Task: estimate the r2SCAN+rVV10 result for an O atom (in ClMoO2; bonded to Mo; one of 2 alike) of the adsorbed product of the step C-H* + MoO2Cl2 → C-MoO2Cl* + HCl on diamond(111), with one H on each top C atom (areal coverage of 1.14 per square nanometer) (remark: the product may have lower forms).
Answer: interatomic distance between bonded O and Mo atoms 1.68 angstrom and Δz above the uppermost heavy atom of the adsorbate-free surface 2.8 angstrom